DFT results

| crystal | symmetry | system | method | remark | result |
|---|---|---|---|---|---|
| Ga2BiP | I-42d | - | r2SCAN+rVV10 | - | calculated band gap 0.24 eV |
| NbMo<sub>2</sub>O<sub>6</sub>(210) slab | P4<sub>2</sub>/mnm | - | PBEsol | - | surface energy 1.38 J/m2 |
| Na3YSi2O7 | P63 | - | HSE06 | - | calculated band gap 5.76 eV |
| Co3Al2B2 | Cmmm | - | r2SCAN | - | shear modulus 124 GPa; Young's modulus 310 GPa |
| Ag2In2Se3S | C2 | - | r2SCAN | - | density 5.47 g/cm³; energy above competing phases 1 meV/atom; cohesive energy 3.18 eV/atom |
| Ni8Rh15VO32 | Cm | - | r2SCAN+U | the magnetic order is undecided | largest atomic moment 1.64 μB; magnetisation 0.11 T; lead of parallel spins over the best other order -7 meV per magnetic atom |
| ZnTe | - | - | the study of doping limits (r2SCAN+rVV10, against HSE06's band edges) | - | p-type doping limit above the valence-band top -0.62 eV; n-type doping limit below the conduction-band bottom 0.52 eV |
| ScNb<sub>2</sub>Si<sub>2</sub>(221) slab | P4/mbm | - | r2SCAN | - | surface energy 2.30 J/m2 |
| Ta<sub>3</sub>Se<sub>4</sub> | P6<sub>3</sub>/m | - | r2SCAN | - | elongation of the equilibrium shape 1.32; flatness of the equilibrium shape 1; share of the equilibrium shape on its main form of face 47 %; mean surface energy of the equilibrium shape 0.68 J/m²; formation energy of a 5 nm particle -0.721 eV per atom; sphericity of the equilibrium shape 0.93 |
| Nb<sub>3</sub>Se<sub>2</sub> | I4/mmm | - | optB86b-vdW | - | barrier to sliding 5.25 meV/Å²; barrier to sliding, at the harder gap if there are two 5.25 meV/Å² |
| Sb2OF8 | P2/c | - | DD-RSH-CAM with spin-orbit coupling | - | calculated excess of the least direct gap over the band gap by DD-RSH-CAM 0.00 eV |
| Cs<sub>2</sub>CdTe<sub>2</sub> | Ibam | neutral tellurium vacancy, Te-rich | r2SCAN+rVV10 | - | formation energy 2.83 eV |
| As<sub>2</sub>O<sub>3</sub> | P2<sub>1</sub> | - | r2SCAN+rVV10 | - | magnetic moment 0.00 μB/atom |
| Cs<sub>12</sub>PdIr<sub>3</sub>F<sub>28</sub> | Immm | - | r2SCAN | - | bulk modulus 25 GPa |
| Ba<sub>2</sub>UO<sub>5</sub> | C2/c | - | derived from a search for surface states (r2SCAN) | may differ on a face or cut of like energy | share of the crystal's semilocal gap that the face keeps 97 % |
| Ba2HfO4 | I4/mmm | (001) surface | band alignment in G0W0 (on r2SCAN's bands) | - | ionisation energy by G0W0 5.09 eV; electron affinity by G0W0 -0.24 eV |